First-principles data

CoInO<sub>5</sub>Te [P2<sub>1</sub>/c] by r2SCAN+U+rVV10 -> formation energy from the elements -1.36 eV/atom
TmB18C3 [Imm2] by r2SCAN -> formation energy from the elements -0.21 eV/atom